Simulation summary

Crystal & Symmetry & Theory & Remark & Result \\
\hline
PrAg3Te3 & R-3 & DD-RSH-CAM & 4f levels left out & calculated band gap 1.7 eV \\
SrPd2Pt3(11-21) surface & P6/mmm & PBEsol & - & work function 4.6 eV \\
YPd2Al & P63/mmc & r²SCAN & - & bulk modulus 113 GPa \\
LaInO & P4/nmm & r²SCAN & - & bulk modulus 57 GPa \\